Calculated properties

[HSE06] NaCl-type barium oxide, +2.4% uniaxial strain along [001]: volume per atom = 21.4 A^3/atom
[PET-OMat-S (machine-learned potential)] Mo1 Nb3 W2 (P2/m, No. 10): volume per atom = 17.1 A^3/atom
[PBEsol] CoCu2 (C2/m): compression modulus = 182 GPa
[rVV10] Br1 I3 Mg1 V1 (C2/m, No. 12): compression modulus = 21 GPa